According to r²SCAN-L, HgLiK₂F₆ in #225 has a volume of 14.4 Å3/atom. According to r2SCAN, Te substituting for At in a sheet of At (1 in 32) has a height difference Δz between the highest and lowest atoms of 0.000 Å. At the LDA level, a (0001) slab of Au₂Pt₃ (film thickness ~12 Å, {111}-oriented with respect to the parent cubic axes, Cu in place of the outermost Pt) shows an electron work function of 4.99 eV. At the EV93 level, a neutral Sn antisite on the Zn site (Sn_Zn) in ZnSnBaSb₂ in #9 (30-atom supercell) shows a density of states within about 0.4 eV of the Fermi energy of 0.238 states/eV per atom.